* Fe₃Ni (R-3m, rhombohedral): DFT (PBEsol) net magnetic moment 2.04 μB per atom
* HgMgS₄Zn₂(11-20) slab (R3m, rhombohedral), 3.9-Å-thick slab: HSEsol (remark: doubtful: it includes the strain energy of another functional's geometry) surface energy 0.36 J/m²
* GaMn₂Mo(110) slab (Fm-3m, cubic), 6.2-Å-thick slab: r2SCAN meta-GGA (remark: doubtful) calculated band gap 0.00 eV
* As₂CaGa₂O₇ (R32, rhombohedral): r2SCAN meta-GGA mean electron effective mass 1.53 electron masses
* Sc5Co2Te (Fmmm), V substituting for Sc (4-fold site), 1 in 20: r²SCAN+SOC density of states within about 0.4 eV of the Fermi level 0.852 states/eV per atom
* AtBrMg (C2/m, monoclinic): PET-MAD-S 1.6+D3(BJ) (machine-learned potential) bulk modulus 16 GPa
* Hf₂S₈TaZr (P2/m, monoclinic), substitutional Bi on the Hf site (Bi_Hf) (site 1 of 2), on 1 of 4 sublattice sites: DFT-LDA density of states within about 0.4 eV of the Fermi level 0.366 states/eV per atom
* PdSiZr(10-10) slab (P-62m, hexagonal), 11.4-Å-thick slab: HSE06 hybrid DFT (remark: doubtful: it includes the strain energy of another functional's geometry) surface energy 2.40 J/m²